At the r²SCAN + spin-orbit coupling level, TiFeRh₆ (space group P4/mmm) shows an orbital magnetic moment of iron with spins along c of 0.058 μ_B and an orbital contribution to the Fe magnetic moment with spins oriented along the a axis of 0.057 μ_B.
At the r²SCAN level, the Hf–vacancy complex (HfAl–VO) in theta-alumina (remark: Hf_Al–v_O(+2) is lower with its parts further apart) shows a metastable (+2/+1) charge transition level above the VBM of 1.54 eV.
According to r²SCAN, Sr2AuAl3 (space group Fmmm) has a Vzz(Au) of 46.0 ×10²¹ V/m², an electric field gradient asymmetry η at the gold nucleus of 0.04, a magnitude of the Au quadrupole coupling constant of 608 MHz and a highest Au NQR frequency of 304 MHz.
According to r²SCAN + spin-orbit coupling, FePd₃ (space group R3̄m) has an orbital magnetic moment of iron with spins along c of 0.065 μ_B and an orbital contribution to the Fe magnetic moment with spins oriented along the a axis of 0.049 μ_B.